Simulation summary

When the (11-20) surface of SnPbO2 (space group R3m) (7.6 Å slab) is calculated with r²SCAN (remark: doubtful: it includes the strain energy of another functional's geometry), the surface formation energy is -0.2 J/m2.